| formula | symmetry | system | method | remark | substitutional energy [eV] |
|---|---|---|---|---|---|
| HfZr3S7Se | P3m1 | La substituting for Zr (site 1 of 3), 1 in 9 | r²SCAN+D3(BJ) | - | 0.92 |
| HfTiNi2Ge4 | P4mm | Ta substituting for Hf, 1 in 4 | r²SCAN+SOC | doubtful: it includes the strain energy of another functional's geometry | 1.04 |
| AlScLu2O6 | R3, no. 146 | substitutional zirconium impurity at the scandium site, 1 in 4 | HSE06 | - | 1.92 |
| SnPb2Se2Te | P3m1, no. 156 | substitutional copper impurity at the tin site, 1 in 4 | HSE06 | doubtful: it includes the strain energy of another functional's geometry | 1.02 |
| NiIrFeNb | Pmmm, no. 47 | substitutional platinum impurity at the nickel site, 1 in 8 | MACE-MPA-0 (machine-learned potential) | - | -0.34 |
| C54 titanium disilicide | - | substitutional bismuth impurity at the titanium site, 1 in 12 | SOGGA | doubtful: it includes the strain energy of another functional's geometry | 5.98 |
| Al5W | C2/c, no. 15 | substitutional tantalum impurity at the tungsten site, 1 in 6 | AM05 | doubtful: it includes the strain energy of another functional's geometry | -0.40 |
| D019 GaFe3 | - | substitutional chromium impurity at the iron site, 1 in 18 | r²SCAN | doubtful | 0.56 |
| HfZn2O4 | Imma, no. 74 | substitutional boron impurity at the zinc site (4-fold site), 1 in 8 | BEEF-vdW | doubtful: it includes the strain energy of another functional's geometry | 2.04 |
| Ti4Nb3VN8 | Cm | Zr substituting for Ti (site 3 of 4), 1 in 12 | r²SCAN | - | 0.28 |
| Al3Pt2 | P-3m1, no. 164 | substitutional ruthenium impurity at the platinum site, 1 in 18 | MACE-MPA-0 (machine-learned potential) | - | 1.04 |
| cuprous nitrate (CuNO3) | R-3c, no. 167 | substitutional silver impurity at the copper site, 1 in 8 | MS1 | doubtful: it includes the strain energy of another functional's geometry | 0.06 |
| Al4Au3MgCa2 | C222, no. 21 | substitutional tin impurity at the aluminum site (site 3 of 3), 1 in 12 | SevenNet-0 (machine-learned potential) | - | -0.17 |
| Sn5Ge7 | P3m1, no. 156 | substitutional bismuth impurity at the germanium site (site 1 of 7), 1 in 21 | PET-OMAD-S (machine-learned potential) | - | 0.36 |
| Al2CoIr2VTi2 | P-4m2, no. 115 | substitutional germanium impurity at the aluminum site, 1 in 8 | PBEsol | - | 0.62 |
| SnSiGe2 | P3m1, no. 156 | substitutional aluminum impurity at the tin site (site 1 of 4), 1 in 12 | PBEsol | - | -0.25 |
| CoFe3Nb2 | P6_3/mmc, no. 194 | substitutional copper impurity at the iron site, 1 in 18 | PBEsol | - | 0.68 |
| GaIn6N7 | R-3, no. 148 | substitutional yttrium impurity at the indium site, 1 in 12 | PET-OMAD-S+D3(BJ) (machine-learned potential) | - | -4.17 |
| Ni5Al2Ge | C2/m | As substituting for Ge, 1 in 4 | r²SCAN | - | 0.40 |
| MgCN2 | R-3m | Sn substituting for Mg, 1 in 8 | r²SCAN | - | 4.91 |
| HfFeZn4 | F-43m | Ta substituting for Hf, 1 in 4 | r²SCAN | doubtful: the cells may be in different spin or electronic states, so their differences needn't come from the stated change | -0.37 |
| tetragonal lead titanium oxide | P4mm, no. 99 | substitutional tin impurity at the lead site, 1 in 8 | PBEsol | - | 0.09 |
| Cd4AsSe2I | I-42m | Cl substituting for Se, 1 in 8 | PBEsol | - | 0.28 |
| wurtzite-stannite HgCu2SiS4 | - | substitutional zinc impurity at the mercury site, 1 in 4 | MS0 | doubtful: it includes the strain energy of another functional's geometry | -1.23 |
| GaV3C | Cmcm, no. 63 | substitutional boron impurity at the carbon site, 1 in 6 | HSE06 | - | 0.74 |
| Ca4Al6O13 | I-43m | Cu substituting for Ca, 1 in 8 | PET-OMat-S (machine-learned potential) | - | 6.30 |
| WMoCrC3 | P-6 | Ti substituting for Cr, 1 in 6 | r²SCAN | - | -0.66 |
| Cu2CdSnS2Se2 | Fmm2 | Te substituting for Se, 1 in 8 | LDA | doubtful: it includes the strain energy of another functional's geometry | 0.63 |
| lead zirconate titanate 50/50 (Pb2ZrTiO6) | R3m, no. 160 | substitutional gallium impurity at the titanium site, 1 in 4 | r²SCAN | - | 6.02 |
| AgS2 | Cc, no. 9 | substitutional arsenic impurity at the sulfur site (site 4 of 4), 1 in 24 | SevenNet-l3i5 (machine-learned potential) | - | 0.44 |
| ZnHgTe2 | P2, no. 3 | substitutional cadmium impurity at the zinc site (site 2 of 2), 1 in 6 | r²SCAN | - | 0.03 |
| CsCl-type ruthenium monoaluminide | - | substitutional cadmium impurity at the ruthenium site, 1 in 16 | SCAN+rVV10 | doubtful: it includes the strain energy of another functional's geometry | 1.03 |